Computed values

PBEsol, Reuss's bound at 300 K predicts that inverse perovskite Dy3InN has a Reuss lower bound on the bulk modulus at room temperature from GGA-PBEsol of 93.7 GPa.

PBEsol, Reuss's bound at 300 K gives P1 Pb3 Zr5 in #193 a Reuss lower bound on the bulk modulus at room temperature from GGA-PBEsol of 106.4 GPa.